DD-PBE0 on HSE06 geometries gives a calcium dopant on an aluminum site complexed with a beryllium dopant on an aluminum site in wurtzite aluminum nitride in No. 186 (charge -1, spin 1/2, about C1 symmetry, nucleus: Al with 4 N at 1.85 to 1.92 Å, 1.92 Å from the atom with the most spin) a ²⁷Al quadrupolar coupling constant of 5.83 MHz and a Voronoi spin population of the atom of 0.002 electrons.
DD-PBE0 on HSE06 geometries gives a hafnium dopant on an aluminum site complexed with a calcium dopant on an aluminum site in corundum (aluminum oxide) (charge +1, spin 1/2, about C1 symmetry, nucleus: Al with 6 O at 1.79 to 2.18 Å, 2.18 Å from the atom with the most spin) a ²⁷Al quadrupolar coupling constant of -6.81 MHz and a Voronoi spin population of the atom of -0.008 electrons.